Calculated properties

RbK2SbF6 (space group R3) by r2SCAN meta-GGA => computed least direct gap with spin-orbit coupling 5.00 eV
V6InGa (space group Pm-3) by r2SCAN meta-GGA => interband ε2 (3 eV) 20, interband ε2 (5 eV) 9.0
Co3SnO8 (space group P63mc) by r2SCAN+U => hole mass (in the ab plane) 5.6 m_e, hole mass (along c) 14 m_e
Rb2Hg2SnI4 (space group I4/mmm) by r2SCAN+rVV10 => computed band gap with spin-orbit coupling 0.00 eV
Mg2SnTa2O8 (space group C2/c), 119Sn Mössbauer spectrum by r2SCAN meta-GGA => isomer shift against CaSnO3 or SnO2 (Sn) 4.34 mm/s, quadrupole splitting (Sn) 0.29 mm/s, field gradient Vzz (Sn) -3.40 ×10²¹ V/m², field gradient's asymmetry (Sn) 0.42
Zn4TeSe3 (space group P-43m) by r2SCAN+rVV10 shifted to the HSE06 gap => direct absorption at 589 nm 0.00 per μm, efficiency of an ideal solar cell 0.5 μm thick by direct absorption 18.5 %
TaCoIrZn (space group F-43m) by r2SCAN meta-GGA => permittivity at 633 nm (ε1) 16, permittivity at 633 nm (ε2) 18
ScMg2Rh (space group I4/mmm) by r2SCAN meta-GGA => width of hyperbolic range 0.00 eV, mean interband ε2 from 800 to 2500 nm 47
Ti2GaAl2 (space group P4/m) by r2SCAN meta-GGA => mean Bader charge (Ti) 0.90 e, mean Bader charge (Ga) -1.14 e, mean Bader charge (Al) -0.33 e
InSbF6 (space group C2/m) by r2SCAN meta-GGA => formation energy -2.5 eV per atom
PdSbSe3 (space group P21/m) by r2SCAN+rVV10 => computed band gap 0.0 eV
Ca2ZnGa3 (space group Cm) by r2SCAN meta-GGA => formation energy -0.5 eV per atom
PaCr2B6 (space group Immm) by r2SCAN meta-GGA => volume 9 Å³ per atom
TiNb5Sb2 (space group P-4m2) by r2SCAN meta-GGA => reflectance (450 nm) 55 %, reflectance (550 nm) 57 %, reflectance (633 nm) 56 %, reflectance (650 nm) 57 %
La2NiBi (space group Pnma) by r2SCAN+rVV10 => largest spin moment within a sphere 0.07 μB, best other order less best altermagnet -6.4 meV per magnetic atom
TiTa2Ir3 (space group Cmmm) by r2SCAN meta-GGA => nearest neighbours (Ti–Ir) 2.67 Å, nearest neighbours (Ta–Ir) 2.70 Å
La3Ni (space group Pnma) by r2SCAN meta-GGA => permittivity at 633 nm (ε1) -8.5, permittivity at 633 nm (ε2) 23
AgAuSe2 (space group P21/c) by HSE06 hybrid DFT => computed band gap with spin-orbit coupling 0.00 eV
TaIrTe4 (space group Cm) by HSE06 hybrid DFT => computed band gap with spin-orbit coupling 0.00 eV
V3Ga2N (space group P4132) by r2SCAN meta-GGA => volume 12 Å³ per atom
Na2MnZr2Se6 (space group C2/m) by r2SCAN+rVV10 => net magnetic moment 0.0 μB per atom
ilmenite NaSbO3 (space group R-3) by r2SCAN meta-GGA => bulk over shear modulus 2.03, longitudinal sound speed 5.34 km/s, transverse sound speed 2.91 km/s, mean sound speed 3.25 km/s, Debye temperature 412 K, minimum lattice thermal conductivity 1.1 W/(m K)
Bi2CoPdO6 (space group P21/c) by r2SCAN+U => distance to the next valence band of its spin 0.05 eV
CaMn6SiO12 (space group I41/acd) by HSE06 hybrid DFT => computed band gap 2.2 eV